First-principles data

crystal & space group & theory & result \\
\hline
triclinic W₆Mo₅Mn intermetallic & P1̄, #2 & DFT-r2SCAN & field gradient Vzz (Mn) -0.63 ×10²¹ V/m²; field gradient's asymmetry (Mn) 0.83; quadrupole coupling size (Mn) 5.02 MHz; highest NQR line (Mn) 1.36 MHz \\
orthorhombic ZrRhSi (zirconium rhodium silicide) & Pnma, #62 & DFT-r2SCAN & shear modulus 103 GPa; Young's modulus 263 GPa; Poisson ratio 0.27; density 7.69 g/cm³; hydrostatic bulk modulus 191 GPa; universal anisotropy index 0.18 \\
rhombohedral Pd₃Te₈ (palladium telluride) & R3̄, #148 & DFT-HSE06 & calculated band gap with spin-orbit coupling 0.00 eV \\
tetragonal Ta₃Be₂ intermetallic & P4/mbm, #127 & DFT-r2SCAN & width of hyperbolic range 0.00 eV; mean interband ε2 from 800 to 2500 nm 35 \\
monoclinic C₆H₂F₄ & P2₁/c, #14 & r2SCAN+rVV10 & formation energy -0.66 eV per atom \\
tetragonal Pd₅PtAs (palladium platinum arsenide) & P4/mmm, #123 & DFT-r2SCAN & bulk modulus 181 GPa \\
MoMn2 & P63/mmc & DFT-r2SCAN & shear modulus 102 GPa; Young's modulus 232 GPa; Poisson ratio 0.14; density 8.42 g/cm³; hydrostatic bulk modulus 105 GPa; universal anisotropy index 0.13 \\
triclinic C₁₃H₁₁N₃O₂Os & P1̄, #2 & r2SCAN+rVV10 & electron mass (at 15° from c) 2.8 m_e; electron mass (at 9° from a) 5.8 m_e; electron mass (at 5° from the normal to the ac plane) 24 m_e \\
rhombohedral PtAlO₂ (platinum aluminum oxide) & R3̄m, #166 & DFT-r2SCAN & calculated band gap with spin-orbit coupling 0.00 eV \\
hexagonal BaAuSi (barium gold silicide) & P6̄m2, #187 & DFT-r2SCAN & colour CIELAB (L*) 82; colour CIELAB (a*) -9; colour CIELAB (b*) 14; colour CIELAB (C*) 16 \\
NiIr2Cu & P4mm & DFT-r2SCAN & interband ε2 (3 eV) 16; interband ε2 (5 eV) 6.1 \\
SrCuZn(PO4)2 & P-1 & r2SCAN+U & calculated band gap 2.52 eV \\
trigonal FrCrMo₂O₈ (francium chromium molybdenum oxide) & P3̄m1, #164 & r2SCAN+U & electron mass (in the ab plane) 1.6 m_e; electron mass (along c) 25 m_e \\
RhCu6Au & P4/mmm & DFT-r2SCAN & elastic constant (C11) 212 GPa; elastic constant (C12) 154 GPa; elastic constant (C13) 155 GPa; elastic constant (C33) 212 GPa; elastic constant (C44) 82.3 GPa; elastic constant (C66) 84.3 GPa \\
monoclinic C₂₃H₁₄N₂ & P2₁, #4 & DFT-HSE06 & calculated band gap 2.50 eV \\
orthorhombic Ag₅InGa₂ intermetallic & Immm, #71 & DFT-r2SCAN & electrons per atom (filled shells, Ag 4d) 9.8; band centre from the Fermi level (filled shells, Ag 4d) -5.24 eV; electrons per atom (filled shells, In 5s) 1.2; band centre from the Fermi level (filled shells, In 5s) -5.53 eV; electrons per atom (filled shells, In 5p) 2.2; band centre from the Fermi level (filled shells, In 5p) -3.94 eV \\